Simulation summary

We ran SOGGA on tetragonal CoPt12Ni3 [P4/mmm, No. 123] and found that its magnetic moment is 0.36 μB/atom.
We ran r²SCAN+rVV10 on tetragonal CrRhPd6 [P4/mmm, No. 123] (under biaxial strain of -3% in the (110) plane) (remark: doubtful) and found that its magnetic moment is 0.00 μB/atom.
We ran r²SCAN+SOC on cubic NbMnPtAl [F-43m, No. 216] and found that its magnetic moment is 0.69 μB/atom.
When Zr2CrWN4 [C2/m] (on the lattice of Zr2TiWN4) is calculated with DFT (PBEsol), the magnetic moment is 0.31 μB/atom.
We ran r2SCAN meta-GGA on orthorhombic Ir3WO8 [Immm, No. 71] and found that its magnetic moment is 0.10 μB/atom.
When weberite-type Na2NiCrF7 (-1.5% (001) biaxial strain, out-of-plane dimension fixed) is calculated with DFT (PBEsol), the magnetic moment is 0.45 μB/atom.
We ran DFT (PBEsol) on orthorhombic Ru3Co2Rh3 [Pmm2, No. 25] (+4.5% shear deformation between [010] and [001]) and found that its magnetic moment is 0.25 μB/atom.
We ran TM on tetragonal MnGe2 [P4/mmm, No. 123] (moments aligned ferromagnetically) and found that its magnetic moment is 0.28 μB/atom.
We ran r²SCAN+D3(BJ) on VCdBr4 [C2/m] (spins 120° spiral) and found that its magnetic moment is 0.00 μB/atom.
We ran BEEF-vdW on tetragonal LaCrO4 [I41/a, No. 88] (with the lattice vectors of LaMoO4) and found that its magnetic moment is 0.17 μB/atom.
When trigonal CoCu2 [P-3m1, No. 164] is calculated with DFT-LDA, the magnetic moment is 0.52 μB/atom.
When rosiaite-type NiSb2O6 (6 GPa) is calculated with DFT-LDA, the magnetic moment is 0.22 μB/atom.
When rhombohedral NbMoCo10 [R-3, No. 148] is calculated with DFT (PBEsol), the magnetic moment is 0.82 μB/atom.
We ran HSEsol on orthorhombic NiCo2Cu2Al [Imm2, No. 44] (with the lattice vectors of IrCo2Cu2Al) and found that its magnetic moment is 0.79 μB/atom.
We ran r²SCAN+rVV10 on hexagonal Co3Ge [P63/mmc, No. 194] and found that its magnetic moment is 1.07 μB/atom.
We ran HSE12s on Hf4Fe4Cu2Rh2AlIn3 [Fmm2] and found that its magnetic moment is 0.34 μB/atom.